DFT results

BeMg2CdTe4 (space group P-42m)
functional: DFT (PBEsol)
static dielectric constant: 9.3